Simulation summary

Compound	Space group	System	Method	Remark	Result
wurtzite ZnO	-	-1.6% (0001) biaxial strain	rigid-ion Morse (force field)	-	energy relative to the unstrained cell 3.737 meV/atom; mean in-plane stress, positive in tension -3.300 GPa
zinc-blende GaAs	-	[110] axis strained by -1.5%, remaining dimensions unchanged	PBEsol	-	energy relative to the unstrained cell 2.445 meV/atom
zinc-blende ZnSe	F-43m, #216	(111)-plane biaxial strain: +2%, cell clamped out of plane	PBE	-	energy relative to the unstrained cell 7.623 meV/atom; mean in-plane stress, positive in tension 2.505 GPa
rock-salt BaSe	Fm-3m, #225	+0.75% (001) biaxial strain	PBE	-	energy relative to the unstrained cell 1.028 meV/atom; mean in-plane stress, positive in tension 0.645 GPa
alpha-Sn	-	uniaxial [111] strain of +1%	GFN1-xTB (tight binding)	-	energy relative to the unstrained cell 0.851 meV/atom; uniaxial stress, positive in tension 0.732 GPa
2H-Ag	-	(0001)-plane biaxial strain: +1%, cell clamped out of plane	r2SCAN	doubtful	energy relative to the unstrained cell 2.350 meV/atom
ZnMgSSe	Pmm2, #25	+2.4% (010) biaxial strain	PET-OMat-S (machine-learned potential)	-	energy relative to the unstrained cell 8.288 meV/atom; mean in-plane stress, positive in tension 2.309 GPa
alpha-CaF2	-	uniaxial [001] strain of +1.5%	PET-MAD-S 1.6 (machine-learned potential)	-	energy relative to the unstrained cell 1.298 meV/atom; uniaxial stress, positive in tension 2.086 GPa
RuO2	P42/mnm, #136	-1.5% (001) biaxial strain	GFN1-xTB (tight binding)	-	energy relative to the unstrained cell 4.054 meV/atom; mean in-plane stress, positive in tension -4.769 GPa
rutile SnO2	-	uniaxial [001] strain of +1%	rigid-ion Morse (force field)	-	energy relative to the unstrained cell 1.297 meV/atom; uniaxial stress, positive in tension 3.450 GPa
B1 CaS	-	-0.8% (111) biaxial strain	PBE+D3	-	energy relative to the unstrained cell 1.109 meV/atom; mean in-plane stress, positive in tension -0.926 GPa
Al2InPAs2	P3m1, #156	uniaxial [1-100] strain of -0.75%	PET-OMat-S (machine-learned potential)	-	energy relative to the unstrained cell 0.368 meV/atom; uniaxial stress, positive in tension -0.663 GPa
LiF	Fm-3m, #225	[001] axis strained by +1.5%, remaining dimensions unchanged	PBEsol	-	energy relative to the unstrained cell 0.642 meV/atom
C	R-3m, #166	(0001)-plane biaxial strain: -4.5%, cell clamped out of plane	optB88-vdW	-	energy relative to the unstrained cell 152.7 meV/atom; mean in-plane stress, positive in tension -66.70 GPa
Y2C	R-3m, #166	-3% (0001) biaxial strain	PET-MAD-S 1.6 (machine-learned potential)	-	energy relative to the unstrained cell 22.05 meV/atom; mean in-plane stress, positive in tension -5.442 GPa
TiCd	P4/nmm	+2% biaxial strain in the (001) plane	r2SCAN	doubtful	energy relative to the unstrained cell 7.068 meV/atom
AlBP2	R3m, #160	uniaxial [11-20] strain of +2%	LDA	-	energy relative to the unstrained cell 3.490 meV/atom; uniaxial stress, positive in tension 3.509 GPa
cooperite (PtS)	-	(001)-plane biaxial strain: -4.5%, cell clamped out of plane	GFN1-xTB (tight binding)	doubtful: it relaxed to a cell whose proportions differ from the given one's by over 8%	energy relative to the unstrained cell 62.66 meV/atom; mean in-plane stress, positive in tension -13.24 GPa
sphalerite-type CdTe	-	+3% (001) biaxial strain	PBE	-	energy relative to the unstrained cell 7.284 meV/atom; mean in-plane stress, positive in tension 1.047 GPa
AlB2N2P	P3m1	-1% biaxial strain in the (0001) plane	BLYP	-	energy relative to the unstrained cell 2.789 meV/atom; mean in-plane stress, positive in tension -4.483 GPa
TiSiC2	P-4m2	-3% biaxial strain in the (110) plane, other dimensions held	PBEsol	-	energy relative to the unstrained cell 29.78 meV/atom; mean in-plane stress, positive in tension -14.27 GPa
BN	F-43m	+2.4% uniaxial strain along [001]	non-SCC DFTB (tight binding)	-	energy relative to the unstrained cell 6.925 meV/atom; uniaxial stress, positive in tension 14.44 GPa
B2NP	Amm2, #38	uniaxial [100] strain of -1.5%	LDA	-	energy relative to the unstrained cell 3.615 meV/atom; uniaxial stress, positive in tension -7.317 GPa
rock-salt SrS	-	uniaxial [111] strain of +2.4%	LDA	-	energy relative to the unstrained cell 2.978 meV/atom; uniaxial stress, positive in tension 1.736 GPa